DFT-PBE run on La4N3F3 in #10, under biaxial strain of -3% in the (001) plane finished: average volume per atom = 17.7 Å³/atom
PBE+D3 run on Ga2S2Te in #139 (remark: doubtful: it includes the strain energy of another functional's geometry) finished: heat of formation = -0.11 eV/atom